[DFT (PBEsol)] LiInSSe (space group No. 24), -3% [100] uniaxial strain: E_strain = 1.369 meV/atom, uniaxial stress (tension positive) = -0.581 GPa
[DFT (PBEsol)] Fr2Mn2BrCl5 (space group No. 38) (remark: not the ground state): electron effective mass = 1.58 m₀
[rev-vdW-DF2] zinc silicon nitride (space group No. 160), -1.5% (10-10) biaxial strain, out-of-plane dimension fixed: E_strain = 6.725 meV/atom, average in-plane stress (σxx + σyy)/2 (tensile > 0) = -6.910 GPa
[r2SCAN+SOC] V5Au (space group Cmmm): calculated Eg = 0.00 eV
[DFT (PBEsol)] RbCdSbBr5Cl (space group No. 1): bulk modulus B0 = 12 GPa
[DFT-LDA] Sc4PSb3 (space group Cmmm): DOS within ~0.2 eV of EF = 0.194 states/eV per atom
[r2SCAN meta-GGA] GaAl2N3 (space group No. 164): V/N = 8.6 Å³/atom
[SevenNet-0 (machine-learned potential)] Mg2HgZn5Se8 (space group No. 156), +1.5% [11-20] uniaxial strain: E_strain = 0.849 meV/atom, uniaxial stress (tension positive) = 0.720 GPa